{"compound": "Al2 C6 Ta7 Ti1", "space_group": "P3m1, No. 156", "system": "-1.5% biaxial strain parallel to (0001), zero out-of-plane strain", "method": "r2SCAN", "computed band-gap energy [eV]": 0.0}
{"compound": "Hf3 Se6 Te2 Zr1", "space_group": "Pm, No. 6", "method": "PBE+D3(BJ)", "computed band-gap energy [eV]": 0.0}